Computed values

We ran r2SCAN on r2SCAN+rVV10 geometries on a surface As atom (bonded to 3 Ga, and to Mo of the adsorbate; 0.3 Å below the adsorbate-free surface's top heavy atom) beside the adsorbed product of the step MoO2Cl2 → MoO2Cl* + Cl* on clean (110) surface of GaAs (θ = 0.74 nm⁻²) (remark: the product may have lower forms) and found that its Bader charge of As (ground state) is -0.68 e and its Bader charge of As (with the core hole, counting its charge) is -0.73 e.